Al1 Mn1 Pa1 [Imma] / r2SCAN / maximum local magnetic moment 3.05 μ_B / net magnetization 0.41 T / magnitude of the spin polarization at the Fermi level 54 % / FM stabilisation energy against the most favourable competing order 15 meV per magnetic atom
As5 La1 W2 [P1̄] / r2SCAN+rVV10 / density ρ 8.71 g/cm³ / energy above the lowest-energy combination of other phases 89 meV atom⁻¹ / crystal binding energy relative to isolated atoms 4.99 eV atom⁻¹ / Fermi-level density of states 0.25 per eV per atom
Fe2 Mn1 Pd1 [Immm] / r2SCAN / maximum local magnetic moment 3.76 μ_B / net magnetization 2.16 T / magnitude of the spin polarization at the Fermi level 32 %
Co3 In2 P4 [P2₁/m] / r2SCAN+rVV10 / density ρ 6.29 g/cm³ / energy above the lowest-energy combination of other phases 116 meV atom⁻¹ / crystal binding energy relative to isolated atoms 4.14 eV atom⁻¹ / Fermi-level density of states 0.42 per eV per atom